r2SCAN+rVV10 predicts that trigonal Hf$_3$S$_4$Te$_4$V (space group #156) (+3.6% shear, axes [11$\bar{2}$0] and [0001]) has a shortest center-to-vertex distance in the Hf coordination polyhedron of 2.520 Å and a largest Hf–ligand distance in the first coordination shell of 2.568 Å.

HSE06 hybrid DFT gives monoclinic Hf$_2$S$_7$SeZr$_2$ (space group #8) a shortest center-to-vertex distance in the Hf coordination polyhedron of 2.533 Å and a largest Hf–ligand distance in the first coordination shell of 2.674 Å.

r2SCAN+D3(BJ) predicts that monoclinic Hf$_2$S$_5$Te$_3$Zr$_2$ (space group #6) has a shortest center-to-vertex distance in the Hf coordination polyhedron of 2.521 Å and a largest Hf–ligand distance in the first coordination shell of 2.898 Å.